Simulation summary

r2SCAN+U gives Mn₂Ta₂O₇ (space group #12) an elastic stiffness constant C44 of 29.2 GPa, an elastic stiffness constant C55 of 35.7 GPa, an elastic stiffness constant C66 of 29.1 GPa, an elastic stiffness constant C15 of 3.1 GPa, an elastic stiffness constant C25 of 9.6 GPa and an elastic stiffness constant C35 of -1.9 GPa.
r²SCAN predicts that manganoquadratite (AgMnAsS₃) has an elastic stiffness constant C11 of 74.9 GPa, an elastic stiffness constant C12 of 44.2 GPa, an elastic stiffness constant C13 of 29.9 GPa, an elastic stiffness constant C33 of 81.0 GPa, an elastic stiffness constant C44 of 12.2 GPa and an elastic stiffness constant C66 of 24.9 GPa.
r²SCAN predicts that TiCrPt₆ (space group #123) has an elastic stiffness constant C11 of 354 GPa, an elastic stiffness constant C12 of 193 GPa, an elastic stiffness constant C13 of 189 GPa, an elastic stiffness constant C33 of 356 GPa, an elastic stiffness constant C44 of 121 GPa and an elastic stiffness constant C66 of 134 GPa.
r²SCAN gives Pd2PtCu2Au2 (space group C2/m) an elastic stiffness constant C44 of 65.6 GPa, an elastic stiffness constant C55 of 40.8 GPa, an elastic stiffness constant C66 of 68.9 GPa, an elastic stiffness constant C15 of -12.1 GPa, an elastic stiffness constant C25 of -6.5 GPa and an elastic stiffness constant C35 of 20.0 GPa.